Computed values

Ti2GaC [No. 160] by r2SCAN => volume 14 Å^3/atom
Cu4Ge2TeSSe4 [Cm], 1 + 1 superlattice by r2SCAN => volume 22 Å^3/atom
CoIrNiPtCu6 [No. 1], (2,2) superlattice by PET-OMat-S (machine-learned potential) => volume 12 Å^3/atom
Sc2SeSF2 [No. 11], (2,2) superlattice by PBEsol => volume 14 Å^3/atom
BaCo2Ga2 [No. 139] by PBEsol => volume 19 Å^3/atom
PdCuSe4 [No. 10] by r2SCAN => volume 22 Å^3/atom
NbMoCN [P-6m2], 4 + 4 superlattice by PET-OMat-S (machine-learned potential) => volume 11 Å^3/atom
CaCoAuSiGe [No. 115], (4,4) superlattice by r2SCAN (remark: doubtful) => volume 18 Å^3/atom
Y8ON [No. 5], (1,1) superlattice by PBEsol => volume 28 Å^3/atom
ZrCu [No. 65] by MACE-MPA-0 (machine-learned potential) (remark: doubtful: it relaxed to a cell whose proportions differ from the given one's by over 8%) => volume 17 Å^3/atom
CsTmO2 [No. 166] by OFR2 => volume 18 Å^3/atom
Cd4Ag [No. 87] by PET-MAD-S 1.6 (machine-learned potential) => volume 20 Å^3/atom